Calculated properties

crystal & space group & theory & near-Fermi-level density of states (DOS, window half-width ≈ 0.4 eV) [states/eV per atom] \\
\hline
Ag₁₀PtPd & C2/m, #12 & WC & 0.280 \\
InRhO₄ & P2₁/c, #14 & rMS-RPBEl & 0.624 \\